Calculated properties

scheelite strontium tungsten oxide in #88, +3.6% axial strain in the [001] direction; HSE06@PBE; computed Eg 6.26 eV
Sr2SnTiO6 in I4/m; revPBE; computed Eg 3.14 eV
ZrTiC2 in Pmmn; PBEsol; computed Eg 0.00 eV
TiSn3O8 in Immm, -1.5% uniaxial strain along [100]; PBE+U; computed Eg 1.83 eV